GGA-PBE gives tetragonal Zr2Ba3S4Te3 (space group I4mm) (under an applied pressure of 4 GPa) an a-axis lattice constant of 5.001 Å, a c-axis lattice parameter of 28.42 Å, a volumetric mass density of 5.165 g/cm3, an average nearest-neighbor distance of 2.731 Å, a shortest center-to-vertex distance in the Zr coordination polyhedron of 2.326 Å and a first-shell Zr bond distance (max.) of 2.685 Å.
LDA predicts that an ultrathin sheet of MoWTe4 (biaxial in-plane strain ε = +2%) has a direction-averaged hole mass m_h (harmonic mean) of 0.491 m₀.
GGA-PBE predicts that orthorhombic AlCoSc (space group Amm2) has an a-axis lattice constant of 8.133 Å, a unit cell dimension b of 5.188 Å and a c-axis lattice parameter of 8.817 Å.
GGA-PBE gives trigonal AlCo3 (space group P-3m1) (ε = -3% along [11-20], all other strain components zero) an average nearest-neighbor distance of 2.459 Å, a shortest center-to-vertex distance in the Al coordination polyhedron of 2.489 Å and a first-shell Al bond distance (max.) of 2.573 Å.